Calculated properties

At the PBEsol on rescaled r²SCAN geometries level, a suspended (100)-oriented film, 1.1 nm in thickness, of Mo [Im-3m, no. 229] (7 atomic layers, with 10.1 Cl atoms/nm² adsorbed in an ordered layer on the top face) (remark: not checked against measurements; the adsorbed atoms are so close that they probably repel and overlap) shows a [E(slab + n Cl) − E(slab) − (n/2) E(Cl2)]/n without ZPE of -2.83 eV.
At the r2SCAN meta-GGA level, a free-standing 0.72 nm thick (110) film of Al3Sc [Pm-3m] (5 atomic layers, both faces Al-terminated, with 4.2 Cl atoms/nm² adsorbed in an ordered layer on the top face) (remark: not checked against measurements) shows a [E(slab + n Cl) − E(slab) − (n/2) E(Cl2)]/n without ZPE of -2.83 eV.
At the r2SCAN meta-GGA level, a suspended (100)-oriented film, 1.04 nm in thickness, of RuAl [Pm-3m, no. 221] (7 atomic layers, both faces Al-terminated, with 5.6 Cl atoms/nm² adsorbed in an ordered layer on the top face) (remark: not checked against measurements) shows a [E(slab + n Cl) − E(slab) − (n/2) E(Cl2)]/n without ZPE of -2.53 eV.
At the PBEsol on rescaled r²SCAN geometries level, a free-standing 0.72 nm thick (100) film of NiAl [Pm-3m] (5 atomic layers, both faces Al-terminated, with 6.1 Cl atoms/nm² adsorbed in an ordered layer on the top face) (remark: not checked against measurements) shows a [E(slab + n Cl) − E(slab) − (n/2) E(Cl2)]/n without ZPE of -2.68 eV.
At the RPBE on rescaled r²SCAN geometries level, a suspended (10-10)-oriented film, 1.12 nm in thickness, of MoP [P-6m2, no. 187] (8 atomic layers, unlike faces with the top one P-terminated, with 9.7 Cl atoms/nm² adsorbed in an ordered layer on the top face) (remark: not checked against measurements; the adsorbed atoms are so close that they probably repel and overlap) shows a [E(slab + n Cl) − E(slab) − (n/2) E(Cl2)]/n without ZPE of -0.82 eV.
At the RPBE on rescaled r²SCAN geometries level, a suspended (100)-oriented film, 0.77 nm in thickness, of Ir [Fm-3m, no. 225] (4 atomic layers, with 6.7 Cl atoms/nm² adsorbed in an ordered layer on the top face) (remark: not checked against measurements) shows a [E(slab + n Cl) − E(slab) − (n/2) E(Cl2)]/n without ZPE of -1.65 eV.
At the PBEsol on rescaled r²SCAN geometries level, a suspended (101)-oriented film, 0.59 nm in thickness, of MoSi2 [I4/mmm, no. 139] (6 atomic layers, both faces Si-terminated and cut 0.99 Å above the next Mo layer, with 7.4 Cl atoms/nm² adsorbed in an ordered layer on the top face) (remark: not checked against measurements; the adsorbed atoms are so close that they probably repel and overlap) shows a [E(slab + n Cl) − E(slab) − (n/2) E(Cl2)]/n without ZPE of -2.41 eV.